DFT (r2SCAN) run on reduced-density amorphous InGaZnO4 (ρ = 4.75 g cm⁻³), Zn atom (bonded to 3 O; 3.21 Å from the defect) at an O vacancy holding one H (charge +1; as H on metal; the missing O was bonded to 1 In and 2 Ga; nearest metals In at 2.0 Å, Ga at 2.7 Å, Ga at 2.9 Å, Zn at 3.2 Å and Zn at 3.3 Å) (remark: such values missed their lab check; a learned potential made the glass; includes a lasting rearrangement of the glass) finished: ⁶⁷Zn quadrupole coupling constant (C_Q) = 43.5 MHz, asymmetry parameter η of the electric field gradient tensor = 0.66